Within LAK ΔSCF on r2SCAN geometries, a Ga atom (with a share of the trapped electrons; neighbours O at 1.91, 1.99 and 2.03 Å; H at 1.72 Å; nearest metal In at 2.75 Å; 1.72 Å from the defect) at an O vacancy holding one H (charge -1; as H on metal; the missing O was bonded to 1 In and 2 Ga; nearest metals In at 1.9 Å, Ga at 2.0 Å, Ga at 2.8 Å, Ga at 3.5 Å and Ga at 3.6 Å) in amorphous indium gallium oxide with an atomic In:Ga ratio of 1:5 (remark: not checked against measurements; a learned potential made the glass; it may ionize in a larger cell; metals trap two of the electrons, and in HSE06 such forms are almost never as stable as charge +1; without the cell's charged background, about 0.2 eV higher per unit of positive charge) is found to have a Ga 2p core-level shift (CLS) from the mean Ga binding energy in the pristine film of -0.72 eV. Within HSE06 ΔSCF on r2SCAN geometries, a Ga atom (neighbours O at 1.85, 1.88, 1.89 and 1.91 Å; nearest metal Zn at 2.93 Å; 2.15 Å from the defect) at an O vacancy (charge +2; the missing O was bonded to 1 In and 2 Ga; nearest metals Ga at 1.9 Å, In at 2.0 Å, Ga at 2.2 Å, In at 2.9 Å and Ga at 3.6 Å) in amorphous 2:3:1 indium-gallium-zinc oxide (remark: not checked against measurements; a learned potential made the glass; includes a lasting rearrangement of the glass; without the cell's charged background, about 0.2 eV higher per unit of positive charge) is found to have a Ga 2p core-level shift (CLS) from the mean Ga binding energy in the pristine film of 0.45 eV. The Ir interstitial (Ir<sub>i</sub>) in gallium monoarsenide (charge -1, atom: Ga with 1 Ir at 2.38 Å and 4 As at 2.38 to 2.79 Å, 2.4 Å from the defect) was studied in PBEsol ΔSCF on r2SCAN geometries (remark: such values missed their lab check, which had only other elements; one k-point can split like atoms by about 0.3 eV), where its Ga 2p core-level shift relative to the perfect crystal equals -0.57 eV. Within PBEsol ΔSCF on r2SCAN geometries, a Sc atom occupying a Ga lattice site (ScGa) in gallium monophosphide (charge 0, atom: Ga with 4 P at 2.36 Å, 5.4 Å from the defect) (remark: such values missed their lab check, which had only other elements; one k-point can split like atoms by about 0.3 eV) is found to have a Ga 2p core-level shift relative to the perfect crystal of 0.01 eV.